DFT results

* Sc3ZrCo2 in No. 26: r²SCAN wavelength (dip in reflectance) 570 nm, reflectance (dip in reflectance) 50 %
* Mg5CuZn4 in No. 123: r²SCAN wavelength (dip in reflectance) 500 nm, reflectance (dip in reflectance) 77 %
* SrLaAuGe in F-43m: r²SCAN wavelength (dip in reflectance) 680 nm, reflectance (dip in reflectance) 48 %
* RhAuGa4 in Imma: r²SCAN wavelength (dip in reflectance) 490 nm, reflectance (dip in reflectance) 46 %
* LaYPS in R3m: r²SCAN wavelength (dip in reflectance) 700 nm, reflectance (dip in reflectance) 3 %
* La2Au4ZnBi in No. 164: r²SCAN wavelength (dip in reflectance) 720 nm, reflectance (dip in reflectance) 51 %
* YMgPdZn in F-43m: r²SCAN wavelength (dip in reflectance) 470 nm, reflectance (dip in reflectance) 21 %
* LaMgAu2Ga2 in No. 164: r²SCAN wavelength (dip in reflectance) 390 nm, reflectance (dip in reflectance) 46 %